- monoclinic HgZn6O7 (P2_1): DD-RSH-CAM with spin-orbit coupling calculated band gap 3.2 eV
- orthorhombic Ba2Nb2O5N (Pmma): DFT-r2SCAN shear modulus 109 GPa, Young's modulus 274 GPa
- monoclinic Mg8Zn3GaSe12(31-2) surface (Cm): DFT-r2SCAN surface energy 0.5 J/m²
- orthorhombic BeSiAs2 (Pna2_1): r2SCANh formation energy -0.3 eV per atom
- triclinic Ba31O30(OH)Br (P1): DFT-r2SCAN volume 22 Å³ per atom
- tetragonal Li4Cd3Ga (P-4m2): r2SCAN+rVV10 formation energy -0.3 eV per atom
- Ba5Sn2O9 (C2), interstitial O: DFT-r2SCAN binding energy of one added O atom 0.71 eV, volume that one added O atom takes up 5.7 Å³, change of the cell's net moment with one O atom added 0.00 μB
- monoclinic Rb2MgZn2Si2H10 (C2/c): DFT-HSE06 calculated least direct gap 3.11 eV
- Mo2Re3O2N8H5 (Cm): the RPA on parting layers (on PBEsol's orbitals, with r2SCAN+rVV10's spacing and relaxation) exfoliation energy by the RPA 96.7 meV/Å²
- monoclinic Ag7Cu8InAl16S32 (Cm): r2SCANh calculated band gap 1.7 eV
- Li9RhPt6Al20 (C2/m): BEEF-vdW net magnetic moment 0.0 μB per atom
- rhombohedral Hf2Zr5B4N4 (R-3m): DFT-r2SCAN formation energy -1.4 eV per atom
- rhombohedral ordered Zr0.5Ti0.5C (R-3m): DFT-r2SCAN bulk modulus 241 GPa
- PbAs2O6 (P-31m): DFT-r2SCAN calculated least direct gap 3.39 eV
- zircon-type ScVO4(100) surface (I4_1/amd), on: cation: DFT-r2SCAN adsorption energy of H2O on a metal or metalloid ion -0.83 eV, adsorption energy of NH3 on a metal or metalloid ion -0.95 eV
- Ta7S12 (P-31m): r2SCAN+rVV10 density 7.84 g/cm³, energy above competing phases 15 meV/atom, cohesive energy 6.26 eV/atom, states at Fermi level 0.37 per eV per atom